Computed values

The band of the Si-O stretch of O bonded to La and Si (the higher in wavenumber of 2 such; one mode per cell) at the reacting site before the step La-O-H* + HfCl4 → La-O-HfCl3* + HCl (earlier: LaCp3 binds at O-H and loses Cp as CpH, then H2O replaces the grafted group's Cp with OH, releasing CpH (twice)) on α-cristobalite SiO<sub>2</sub>(101) with a single-silanol density of 4.9 nm⁻² (A<sub>cell</sub> = 1.6 nm²) was studied in rev-vdW-DF2 (remark: such values missed their lab check in r2SCAN+rVV10; other bonds also changed, which the equation doesn't show), where its harmonic wavenumber equals 1051 cm-1.
The band of the skeletal bend at C bonded to three C, Pt and Ru (mixed with the C-C stretch of CH2 bonded to C and Ru; rock of CH2 bonded to C and Ru; the highest in wavenumber of 4 such; one mode per cell) at the reacting site after the step Pt(MeCp)Me3 → C9H15Pt* + H* (Pt(MeCp)Me3 dissociates at a C-H bond of the ring's methyl) on Ru(0001), with a quarter layer of O in hcp hollows (2×2) (1.0 nm² cell) was studied in DFT-PBEsol (remark: such values missed their lab check in r2SCAN+rVV10; the product may have lower forms), where its harmonic wavenumber equals 623 cm-1.
A gain peak (mostly the C-H stretch of CH3 bonded to Si) in the infrared difference spectrum (after less before, reacting groups only, field normal to the surface, 20 cm-1 line width) of the step SiMe3Cl → SiMe3* + Cl* on clean alpha-Al<sub>2</sub>O<sub>3</sub> (0001) (A<sub>cell</sub> = 1.4 nm²) was studied in r2SCAN+rVV10 (remark: such values missed their lab check in r2SCAN+rVV10; other bonds also changed, which the equation doesn't show; the product may have lower forms), where its harmonic wavenumber equals 2844 cm-1.
A pair made of an interstitial O atom and substitutional Sb in diamond-cubic Ge [Fd-3m, no. 227] (at the measured lattice, charge +1, C1 symmetry, local vibrational mode: the highest of 2, an asymmetric Ge-O-Ge stretch) was studied in DFT (r2SCAN), where its harmonic wavenumber equals 836 cm-1, its harmonic wavenumber (64-site cell, one k-point) equals 833 cm-1 and its harmonic wavenumber (¹⁸O in place of ¹⁶O at the defect's O) equals 793 cm-1.
The band of the Si-H stretch of SiH bonded to three Si (mixed with the antisymmetric Ge-H stretch of GeH3 bonded to Si; one mode per cell) at the reacting site after the step GeH4(g) → GeH3* + H* (at an adatom and the nearest rest atom (bare Si and bare Si)) on clean, adatom-reconstructed silicon(111)-2×2 surface (A<sub>cell</sub> = 1.5 nm²) was studied in rev-vdW-DF2 (remark: the product may have lower forms), where its harmonic wavenumber equals 2072 cm-1.
The band of the symmetric N-H stretch of weakly hydrogen-bonded NH2 bonded to Hf and Si (2 modes per cell) at the reacting site after the step N-H* + N-Hf(NH2)3* → (N)2Hf(NH2)2* + NH3 (earlier: HfCl4 binds at N-H and loses Cl as HCl, then NH3 replaces the grafted group's Cl with NH2, releasing HCl (three times)) on (0001) face of beta-Si<sub>3</sub>N<sub>4</sub> carrying 6.0 NH<sub>2</sub> sites and 6.0 NH sites per nm² (A<sub>cell</sub> = 1.5 nm²) was studied in rev-vdW-DF2 (remark: such values missed their lab check in r2SCAN+rVV10; the product may have lower forms), where its harmonic wavenumber (intensity-weighted mean) equals 3314 cm-1.
The band of the antisymmetric Hf-O stretch of OH bonded to two Hf (4 modes per cell) on monoclinic HfO<sub>2</sub>(001) after amination, bearing bridging NH<sub>2</sub> at 3.8 nm⁻² and bridging OH at 3.8 nm⁻² (A<sub>cell</sub> = 1.1 nm²) was studied in DFT-PBEsol (remark: such values missed their lab check in r2SCAN+rVV10; less sure, as it couples to atoms that were held), where its harmonic wavenumber (intensity-weighted mean) equals 506 cm-1.